First-principles data

| crystal | system | method | remark | coating-induced vacuum level shift without band bending [eV] |
|---|---|---|---|---|
| (001) face of bare monoclinic HfO2 | ordered monolayer of the phosphonic acid C2H7O3P (R-PO(OH)2 → RPO3H* + H*, R = ethyl, H* on a surface anion), 3.79 molecules per nm², 1 per cell | rev-vdW-DF2 | this kind of calculation missed its lab check; such changes were mostly too negative | -1.64 |